First-principles data

Compound  Space group  System  Method  Remark  Result
Rb3NiO2  P42/mnm  -  r2SCAN-L  -  magnetic moment per atom 0.2 Bohr magnetons per atom
HfAl2MnO6  R3, #146  -  HISS  not the ground state  volume per atom 10 Å3/atom
CuIr4Ti  F-43m, #216  -  DFT (r2SCAN)  without LO-TO splitting  highest Γ-point phonon frequency 308 cm⁻¹
MoCr2Te6  C2/m, #12  -  hybrid DFT (HSE06)  doubtful  computed energy gap 0.0 eV
InNbS3  P21/m  +1% biaxial strain in the (100) plane  DFT (LDA)  -  D(E) averaged from about 0.2 eV below to about 0.2 eV above EF 0.219 states/eV per atom
Pb3MgS2Se2  R-3m, #166  -  DFT (r2SCAN)  -  effective mass of electrons 0.27 mₑ
Cd2Au3PdCa2  P3m1, #156  -  HSEsol+SOC  -  computed energy gap 0.0 eV
ordered Ga0.4Al0.6N  C2/m, #12  -  SevenNet-l3i5 (machine-learned potential)  -  volume per atom 9 Å3/atom
Ga2Ru3B2  Cmmm, #65  +2.4% strain applied along the [001] axis  hybrid DFT (HSE06)  -  computed energy gap 0.0 eV
Al3RuFe2  P4/mmm, #123  -  PBEsol+SOC  -  magnetic moment per atom 0.5 Bohr magnetons per atom
ordered Sr0.25Ca0.75S  Cmmm, #65  -  hybrid DFT (HSE06)  -  unit cell dimension a 8.191 Å; lattice parameter b 11.58 Å; c 4.094 Å; theoretical density 2.874 g/cc; average nearest-neighbor distance 2.870 Å
VTlCsF2Br4  I-4m2, #119  -  DFT-PBEsol  -  largest single-site spin moment (m_max) 0.943 Bohr magnetons
Bi4Cd5Sr  P-3m1, #164  +1% strain applied along the [11-20] axis  DFT (r2SCAN)  -  unit cell dimension a 4.750 Å; c 15.81 Å; theoretical density 7.922 g/cc; average nearest-neighbor distance 3.047 Å; distance from cadmium to the closest atom in its first coordination shell 2.973 Å; largest Cd–ligand distance in the first coordination shell 3.374 Å
AlKFr2Cl6  Fm-3m, #225  -  hybrid DFT (HSE06)  -  volume per atom 31 Å3/atom
Sn6S2SeTe3  Pmmm, #47  in the unit cell of Pb6S2SeTe3  DFT (r2SCAN)  -  average nearest-neighbor distance 3.136 Å; mean bond length between the Sn site and its 6 nearest neighbours 3.159 Å
AlGa3PAs3  Pmm2, #25  -3% strain applied along the [100] axis  PBEsol+D3(BJ)  -  volume per atom 21 Å3/atom